Zr4S4Se3Te (P3m1, no. 156) was studied in OFR2, where its density of states within about 0.4 eV of the Fermi energy equals 0.230 states/eV per atom.

ScRuGa (Imma) was studied in r²SCAN+rVV10, where its density of states within about 0.4 eV of the Fermi energy equals 0.693 states/eV per atom.

Mo2CoNi (I4/mmm) was studied in r2SCAN, where its density of states within about 0.4 eV of the Fermi energy equals 0.701 states/eV per atom, its spin polarization near the Fermi level equals 24.96 %, its largest local spin magnetic moment μ_spin equals 1.318 μB and its M_orb for the most magnetic atomic species equals 0.052 μB.

CsCl-type RuV was studied in r2SCAN, where its density of states within about 0.4 eV of the Fermi energy equals 1.522 states/eV per atom.